HSE06 run on AuSrZn3 (space group Fmm2) finished: calculated E_gap = 0.00 eV
r2SCAN+rVV10 run on F6MnTi (space group R-3) finished: maximum local spin moment = 4.375 Bohr magnetons
PBEsol run on BaCuAlSi2 (space group I-4m2) finished: intrinsic resistivity at 300 K = 42.5 μΩ·cm
r²SCAN run on ordered CuSn0.5Si0.5O3 (space group Pmm2), under +0.75% shear between [100] and [010] (remark: not the ground state; doubtful: it relaxed to a cell whose proportions differ from the given one's by over 8%) finished: calculated E_gap = 0.93 eV
r²SCAN run on Ta2VB4 (space group Immm) finished: DOS within ~0.2 eV of EF = 0.335 states/eV per atom
HSE06 run on W3Mo3Al2 (space group R32) finished: ΔEf = -0.15 eV atom⁻¹
PET-OMAD-S (machine-learned potential) run on ordered Ti3Al0.5Ga0.5C (space group Fm-3m) finished: bulk modulus B = 148 GPa
r²SCAN run on AcNaSe2Sr2Te2 (space group P2/m), +1% uniaxial deformation along [010] finished: calculated Eg (direct) = 1.743 eV